First-principles data

Within PBEsol ΔSCF on r2SCAN+rVV10 geometries, a Hf atom (bonded to 4 Cl, and to 2 F of the surface) of intact adsorbed HfCl4 on amorphous HfO2 surface with F at an areal density of 6.7 atoms/nm² (coverage 0.84 per nm²) (remark: its lab check passed, but had no case like this; one small patch, and a learned potential made the glass; the surface is metastable, as it has a lower form; its calibration, in a metal, may not carry over; a bond of the surface opens; less sure for a transition metal in a compound) is found to have an EB(Hf 4f7/2) (adsorbate-free surface E_vac = 0, calibrated to one experimental line) of 22.42 eV.